Calculated properties

1. CaCu₄Zn₄ (I4/m, #87), (101) surface, film thickness 15.1 Å: r²SCAN+D3(BJ) surface energy γ 1.56 J m⁻²